First-principles data

At the r2SCAN level, LaNiRhSnSb (P4/nmm) shows a resistivity times mean free path along worst axis of 21.1 ×10⁻¹⁶ Ω m².
According to r2SCAN, orthorhombic Ga3 La2 (Cmce) has a resistivity times mean free path along worst axis of 55.3 ×10⁻¹⁶ Ω m².
At the r2SCAN level, orthorhombic Rh1 Ru3 Ti4 (Pmmm) shows a resistivity times mean free path along worst axis of 23.6 ×10⁻¹⁶ Ω m².
According to r2SCAN, orthorhombic Ba1 P3 Pd5 (Cmcm) has a resistivity times mean free path along worst axis of 55.2 ×10⁻¹⁶ Ω m².
According to r2SCAN, tetragonal Bi1 Sc5 Zn2 (I4/mcm) has a resistivity times mean free path along worst axis of 40.2 ×10⁻¹⁶ Ω m².
At the r2SCAN level, monoclinic Ag1 Ge1 Ir1 O6 (C2/c) shows a resistivity times mean free path along worst axis of 327 ×10⁻¹⁶ Ω m².
According to r2SCAN, monoclinic Ga3 Ru4 Zr2 (C2/m) has a resistivity times mean free path along worst axis of 54.9 ×10⁻¹⁶ Ω m² and a spin polarisation of current of 17 %.
At the r2SCAN level, La2Mg3Pt2Al (Cm) shows a resistivity times mean free path along worst axis of 33.9 ×10⁻¹⁶ Ω m².
At the r2SCAN level, trigonal C2 Cr3 Ga2 V1 (P3m1) shows a resistivity times mean free path along worst axis of 95.2 ×10⁻¹⁶ Ω m².
According to r2SCAN, Sc3CoIr2 (Cmmm) has a resistivity times mean free path along worst axis of 29.5 ×10⁻¹⁶ Ω m² and a spin polarisation of current of -4 %.
According to r2SCAN, tetragonal Ag1 Sc1 Y1 (I4mm) has a resistivity times mean free path along worst axis of 47.8 ×10⁻¹⁶ Ω m² and a spin polarisation of current of -30 %.
At the r2SCAN level, Ag5ZnAl (Cmcm) shows a resistivity times mean free path along worst axis of 14.5 ×10⁻¹⁶ Ω m².
According to r²SCAN+rVV10, monoclinic Bi4 Pd1 Pt2 (C2/m) has a resistivity times mean free path along worst axis of 20.1 ×10⁻¹⁶ Ω m².
At the r2SCAN level, orthorhombic Al1 Ge2 Ru3 (Cmmm) shows a resistivity times mean free path along worst axis of 16.7 ×10⁻¹⁶ Ω m².
According to r2SCAN, trigonal Al7 Ba2 Mg12 (P-3) has a resistivity times mean free path along worst axis of 29.5 ×10⁻¹⁶ Ω m².
At the r2SCAN level, orthorhombic Ni1 Pd5 Zn6 (Cmmm) shows a resistivity times mean free path along worst axis of 15.4 ×10⁻¹⁶ Ω m².